At the r2SCAN level, an O atom (neighbours Ga at 1.87 Å (which has 4 O), In at 2.07 Å (5 O), In at 2.24 Å (6 O); 1.81 Å from the defect) at an O vacancy (charge +2; the missing O was bonded to 2 In and 1 Ga; nearest metals Ga at 2.1 Å, In at 2.3 Å, In at 3.2 Å, In at 3.2 Å and Zn at 4.0 Å) in low-density a-InGaZnO4 (ρ = 4.75 g/cm³) (remark: not checked against measurements; a learned potential made the glass; includes a lasting rearrangement of the glass; without the cell's charged background, about 0.2 eV higher per unit of positive charge; with the core hole its sign may differ) shows an initial-state O 1s binding-energy shift (relative to its element's mean in the defect-free film) of 0.44 eV and an initial-state O 1s binding-energy shift (relative to the same atom without the defect) of 0.80 eV.
According to r2SCAN, an O atom (bonded to 2 In and 1 Ga; 2.87 Å from the defect) at an O vacancy with one H 4.3 Å away (charge -1; as H on metal; the missing O was bonded to 1 In and 2 Ga; the metals nearest to the vacant site are Ga at 1.6 Å, Ga at 1.7 Å, In at 1.8 Å, Ga at 2.7 Å and Ga at 4.2 Å) in non-crystalline In-Ga oxide of metal composition In:Ga = 1:1 (remark: not checked against measurements; a learned potential made the glass; metals trap two of the electrons, and in HSE06 such forms are almost never as stable as charge +1; without the cell's charged background, about 0.2 eV higher per unit of positive charge; with the core hole its sign may differ) has an initial-state O 1s binding-energy shift (relative to its element's mean in the defect-free film) of -0.27 eV and an initial-state O 1s binding-energy shift (relative to the same atom without the defect) of 0.15 eV.
At the r2SCAN level, an O atom (bonded to 3 Ga; 3.80 Å from the defect) at an O vacancy holding one H (charge -1; as H on metal; the missing O was bonded to 3 Ga; nearest metals Ga at 1.5 Å, Ga at 1.7 Å, Ga at 2.0 Å, Ga at 3.1 Å and Ga at 3.3 Å) in glassy Ga2O3 (remark: not checked against measurements; a learned potential made the glass; metals trap two of the electrons; without the cell's charged background, about 0.2 eV higher per unit of positive charge; with the core hole its sign may differ) shows an initial-state O 1s binding-energy shift (relative to its element's mean in the defect-free film) of -0.43 eV and an initial-state O 1s binding-energy shift (relative to the same atom without the defect) of -0.08 eV.
According to r2SCAN, an O atom (bonded to 1 In, 1 Ga and 2 Zn; 2.90 Å from the defect) at an O vacancy (charge +2; the missing O was bonded to 2 Ga and 1 Zn; nearest metals Ga at 2.0 Å, Zn at 2.1 Å, Zn at 2.7 Å, Ga at 3.2 Å and Ga at 3.2 Å) in In-Ga-Zn oxide (amorphous, 2:3:1 metal atomic ratio) (remark: not checked against measurements; a learned potential made the glass; includes a lasting rearrangement of the glass; without the cell's charged background, about 0.2 eV higher per unit of positive charge; with the core hole its sign may differ) has an initial-state O 1s binding-energy shift (relative to its element's mean in the defect-free film) of 0.23 eV and an initial-state O 1s binding-energy shift (relative to the same atom without the defect) of 0.23 eV.
According to r2SCAN, an O atom (bonded to 2 In and 1 Ga; 2.62 Å from the defect) at interstitial H (charge +1; as a hydroxyl; nearest metals Ga at 2.5 Å, In at 2.5 Å, Ga at 2.7 Å, In at 2.7 Å and Ga at 3.0 Å) in non-crystalline In-Ga oxide of metal composition In:Ga = 3:1 (remark: not checked against measurements; a learned potential made the glass; includes a lasting rearrangement of the glass; without the cell's charged background, about 0.2 eV higher per unit of positive charge; with the core hole its sign may differ) has an initial-state O 1s binding-energy shift (relative to its element's mean in the defect-free film) of -0.38 eV and an initial-state O 1s binding-energy shift (relative to the same atom without the defect) of -0.07 eV.
At the r2SCAN level, an O atom (bonded to 3 Ga; 2.57 Å from the defect) at interstitial H (charge -1; as a hydroxyl; nearest metals Ga at 2.5 Å, Ga at 2.6 Å, In at 2.6 Å, Ga at 2.8 Å and In at 2.8 Å) in amorphous In-Ga oxide (In:Ga = 1:2) (remark: not checked against measurements; a learned potential made the glass; metals trap two of the electrons, and in HSE06 such forms are almost never as stable as charge +1; includes a lasting rearrangement of the glass; without the cell's charged background, about 0.2 eV higher per unit of positive charge; with the core hole its sign may differ) shows an initial-state O 1s binding-energy shift (relative to its element's mean in the defect-free film) of 0.38 eV and an initial-state O 1s binding-energy shift (relative to the same atom without the defect) of 0.14 eV.
At the r2SCAN level, an O atom (neighbours Ga at 1.77 Å (which has 4 O), Ga at 1.78 Å (4 O); 2.34 Å from the defect) at interstitial H (charge -1; as H on metal; nearest metals In at 1.7 Å, Ga at 2.3 Å, Ga at 2.7 Å, Ga at 2.9 Å and Ga at 3.0 Å) in non-crystalline In-Ga oxide of metal composition In:Ga = 1:5 (remark: not checked against measurements; a learned potential made the glass; usually not the lowest form at this charge; includes a lasting rearrangement of the glass; without the cell's charged background, about 0.2 eV higher per unit of positive charge; with the core hole its sign may differ) shows an initial-state O 1s binding-energy shift (relative to its element's mean in the defect-free film) of -1.16 eV and an initial-state O 1s binding-energy shift (relative to the same atom without the defect) of -1.13 eV.
According to r2SCAN, an O atom (bonded to 3 In and 1 Zn; 3.21 Å from the defect) at an O vacancy holding one H (charge -1; as H on metal; the missing O was bonded to 2 In, 1 Ga and 1 Zn; nearest metals In at 2.0 Å, In at 2.2 Å, Zn at 2.5 Å, Ga at 3.0 Å and Zn at 3.1 Å) in In-Ga-Zn oxide (amorphous, 2:1:3 metal atomic ratio) (remark: not checked against measurements; a learned potential made the glass; metals trap two of the electrons, and in HSE06 such forms are almost never as stable as charge +1; without the cell's charged background, about 0.2 eV higher per unit of positive charge; with the core hole its sign may differ) has an initial-state O 1s binding-energy shift (relative to its element's mean in the defect-free film) of 0.44 eV and an initial-state O 1s binding-energy shift (relative to the same atom without the defect) of 0.07 eV.